Calculated properties

We ran r2SCAN molecular dynamics on the recoil ejection of H from the surface of surface formed when 1.7 H atoms per nm² are added to clean Si(100) with p(2×2) dimer buckling (3.689 eV H recoil perpendicular to and away from the surface, outermost site, 1 H–Si surface bond, cell area 1.18 nm², 0 K, one run) and found that its normal kinetic energy of the H atom at 2.14 fs is 2.59 eV, its normal kinetic energy of the H atom at 4.95 fs is 1.19 eV, its normal kinetic energy of the H atom at 9.16 fs is 0.52 eV and its normal kinetic energy of the H atom at 15.16 fs is 0.25 eV.